Computed values

We ran HSE12 on ZrRh₂Li intermetallic (space group P4/mmm, #123) ([110], [001] shear strain component = +2.4%) and found that its calculated bandgap energy is 0.00 eV.

When chromium nitride (Cr₄N) (space group Cmmm, #65) (under 2.5 GPa) is calculated with HSE06 hybrid DFT, the calculated bandgap energy is 0.00 eV.

When AlBP2 (space group R3m) (-1% uniaxial strain along [0001]) is calculated with r2SCAN meta-GGA, the calculated bandgap energy is 0.93 eV.

We ran DFT (PBEsol) on AlCdSbSe (space group R3m, #160) (-1% equibiaxial strain in (0001)) and found that its calculated bandgap energy is 0.37 eV.